DFT results

The (11-20) surface of Ti4InSnC2 (space group P-6m2) (4.7 Å film) was studied in r2SCAN+SOC, where its density of states N(E) averaged over approximately E$_{F}$ ± 0.2 eV equals 0.686 states/eV per atom.
The (110) surface of VRh (space group P4/mmm) (3.8 Å film) was studied in DFT-PBEsol, where its density of states N(E) averaged over approximately E$_{F}$ ± 0.2 eV equals 1.446 states/eV per atom.
Within DFT-PBEsol, a neutral O vacancy (site 3 of 3) in O6 Ti2 Zr1 (space group No. 5) (supercell of 36 atoms) is found to have an average outward relaxation of the first-neighbor shell around the defect of -0.198 Å and a largest atomic shift in the host crystal of 0.623 Å.
the In2 S1 Sc2 (11-20) surface (space group No. 166) (d$_{slab}$ = 5.2 Å) was studied in r2SCAN+SOC, where its calculated band-gap energy equals 0.00 eV.
Within DFT-r2SCAN, Ca2Pd2Ga (space group C2/c) is found to have a volume per atom of 21.3 A^3/atom.
Within DFT-r2SCAN, C5 Ta3 W2 (space group No. 71) is found to have a volume per atom of 10.8 A^3/atom.
A La dopant on a Ba site (9-fold site) in BaGe$_{2}$ (barium digermanide) (space group No. 62) (on 1 of 16 sublattice sites) was studied in DFT-PBEsol, where its substitution energy E$_{sub}$ equals 0.14 eV.
Ir1 Mn5 (space group No. 189) was studied in DFT-r2SCAN (remark: doubtful: it includes the strain energy of another functional's geometry), where its formation energy from the elements equals 0.33 eV atom⁻¹.